## Nb$_2$B$_2$C (space group P$\bar{6}$m2, No. 187)
isotropic Eliashberg theory in r²SCAN results
superconducting temperature by isotropic Eliashberg theory in r2SCAN: 8.7 K

## MgMo$_2$N$_3$ (space group P6$_3$/mmc, No. 194)
isotropic Eliashberg theory in r²SCAN results
superconducting temperature by isotropic Eliashberg theory in r2SCAN: 0.7 K

## LiRuP (space group P4/nmm, No. 129)
isotropic Eliashberg theory in r²SCAN results
superconducting temperature by isotropic Eliashberg theory in r2SCAN: 0.0 K

## Sc6O5N (space group P-3m1)
isotropic Eliashberg theory in r²SCAN results
superconducting temperature by isotropic Eliashberg theory in r2SCAN: 13.9 K

## Ti$_4$CN$_2$ (space group Cmmm, No. 65)
isotropic Eliashberg theory in r²SCAN results
superconducting temperature by isotropic Eliashberg theory in r2SCAN: 0.0 K

## Ra4Pt5Cd (space group C2/m)
isotropic Eliashberg theory in r²SCAN results
superconducting temperature by isotropic Eliashberg theory in r2SCAN: 0.0 K

## β-Ta (space group P42/mnm)
isotropic Eliashberg theory in r²SCAN results
superconducting temperature by isotropic Eliashberg theory in r2SCAN: 2.6 K
observed: Ta (Im-3m): superconducting temperature 4.48 K (zero field)

## Ti$_2$GaN MAX phase
isotropic Eliashberg theory in r²SCAN results
superconducting temperature by isotropic Eliashberg theory in r2SCAN: 0.0 K

## TiVAl$_4$B$_{12}$ (space group P6mm, No. 183)
isotropic Eliashberg theory in r²SCAN results
superconducting temperature by isotropic Eliashberg theory in r2SCAN: 6.3 K

## LuScMo2C4 (space group P-3m1)
isotropic Eliashberg theory in r²SCAN results
superconducting temperature by isotropic Eliashberg theory in r2SCAN: 31.6 K

## BiPd$_4$Te$_7$ (space group R3, No. 146)
isotropic Eliashberg theory in r²SCAN results
superconducting temperature by isotropic Eliashberg theory in r2SCAN: 3.9 K

## ZrTaB$_4$ (space group P6/mmm, No. 191)
isotropic Eliashberg theory in r²SCAN results
superconducting temperature by isotropic Eliashberg theory in r2SCAN: 0.5 K

## LaZn$_2$ (space group Imma, No. 74)
isotropic Eliashberg theory in r²SCAN results
superconducting temperature by isotropic Eliashberg theory in r2SCAN: 6.1 K

## Nb$_3$C$_2$H (space group Immm, No. 71)
isotropic Eliashberg theory in r²SCAN results
superconducting temperature by isotropic Eliashberg theory in r2SCAN: 0.2 K

## Ra$_8$Hg$_4$Sn$_3$Bi (space group P4/mmm, No. 123)
isotropic Eliashberg theory in r²SCAN results
superconducting temperature by isotropic Eliashberg theory in r2SCAN: 0.7 K

## Ti$_3$NbC$_4$ (space group I4/mmm, No. 139)
isotropic Eliashberg theory in r²SCAN results
superconducting temperature by isotropic Eliashberg theory in r2SCAN: 1.0 K